DFT results

TM predicts that Fe<sub>Al</sub> (site 2 of 5) in tetragonal TiAl<sub>3</sub> (I4/mmm) (4.17% Fe-doped) has a mean density of states in a window of roughly ±0.4 eV centred on E<sub>F</sub> of 0.429 states/eV per atom, a spin polarization near the Fermi level of 4.53 %, a total spin moment per cell of 1.794 μ_B and a largest atomic spin magnetic moment of 2.206 μ_B.

PBEsol gives monoclinic Ca<sub>4</sub>Au<sub>5</sub>Si<sub>3</sub> (Cm) a mean density of states in a window of roughly ±0.4 eV centred on E<sub>F</sub> of 0.347 states/eV per atom.

PBEsol predicts that orthorhombic La<sub>2</sub>Pt<sub>4</sub>CuSi<sub>3</sub> (C222) has a mean density of states in a window of roughly ±0.4 eV centred on E<sub>F</sub> of 0.542 states/eV per atom.

r2SCAN predicts that trigonal TaGe<sub>2</sub> (P3<sub>2</sub>12) (remark: doubtful: the average over energy may be far from the value at the Fermi level itself, and can even change the other way) has a mean density of states in a window of roughly ±0.4 eV centred on E<sub>F</sub> of 0.300 states/eV per atom.

HSE06 predicts that a neutral Al vacancy in CaMgAl (C2/m) (36-atom cell) has a mean density of states in a window of roughly ±0.4 eV centred on E<sub>F</sub> of 0.437 states/eV per atom.

SG4 predicts that rhombohedral WPt<sub>5</sub> (R32) has a mean density of states in a window of roughly ±0.4 eV centred on E<sub>F</sub> of 0.878 states/eV per atom.

vdW-DF2 gives Hf3W2Ti3Si8 (Pm) a mean density of states in a window of roughly ±0.4 eV centred on E<sub>F</sub> of 0.536 states/eV per atom.

PBEsol gives tetragonal CoNi<sub>6</sub>Cu (P4/mmm) a mean density of states in a window of roughly ±0.4 eV centred on E<sub>F</sub> of 1.256 states/eV per atom, a spin polarization near the Fermi level of -62.26 % and a largest atomic spin magnetic moment of 1.774 μ_B.

HISS gives a vanadium-on-Mo substitution in orthorhombic Ta<sub>3</sub>MoAsP<sub>3</sub> (Amm2) (16.7% V-doped) a mean density of states in a window of roughly ±0.4 eV centred on E<sub>F</sub> of 0.248 states/eV per atom.

BEEF-vdW predicts that Pt<sub>Cu</sub> (site 3 of 3) in monoclinic VPd<sub>6</sub>Cu<sub>5</sub> (C2/m) (1/15 substitution) has a mean density of states in a window of roughly ±0.4 eV centred on E<sub>F</sub> of 0.683 states/eV per atom.

LDA predicts that GaGeTe3 (P-31m) has a mean density of states in a window of roughly ±0.4 eV centred on E<sub>F</sub> of 0.317 states/eV per atom, an arithmetic mean of the Voigt and Reuss shear moduli of 14.91 GPa, an isotropic Young's modulus in the Voigt–Reuss–Hill (VRH) scheme of 38.18 GPa, a C<sub>11</sub> of 82.09 GPa, a C<sub>12</sub> of 29.63 GPa and a C<sub>13</sub> of 11.81 GPa.

PBEsol predicts that a neutral In-on-Cu antisite (site 2 of 4) in HfCu8In3 (P1) (36-atom cell) has a mean density of states in a window of roughly ±0.4 eV centred on E<sub>F</sub> of 0.332 states/eV per atom.

PBEsol predicts that A15 Nb<sub>3</sub>Sn has a mean density of states in a window of roughly ±0.4 eV centred on E<sub>F</sub> of 1.165 states/eV per atom.

r2SCAN predicts that Sn substituting for Zn (site 1 of 5) in CuZn15 (P-6m2) (1 in 45) has a mean density of states in a window of roughly ±0.4 eV centred on E<sub>F</sub> of 0.200 states/eV per atom.

PBEsol predicts that a neutral Ni-on-Ga antisite in La2Ni2Ga (Cmmm) (30-atom cell) has a mean density of states in a window of roughly ±0.4 eV centred on E<sub>F</sub> of 0.789 states/eV per atom.

r2SCAN gives rhombohedral CdGaBiTe (R3m) a mean density of states in a window of roughly ±0.4 eV centred on E<sub>F</sub> of 0.057 states/eV per atom.